Computed values

At the r2SCAN+rVV10 level, Ga$_{3}$P$_{2}$Se (P$\bar{3}$m1, No. 164) shows an average volume per atom of 22 Å³ per atom.

At the DFT (r2SCAN) level, MgZnS2 (P-4m2) shows an average volume per atom of 21 Å³ per atom.